At the PBE+SOC level, Ba3SrF4Cl4 (I4mm) (remark: doubtful: it includes the strain energy of another functional's geometry) shows an energy of mixing ΔE_mix (reference states: BaFCl and SrFCl, both in space group P4/nmm) of 8.106 meV per atom.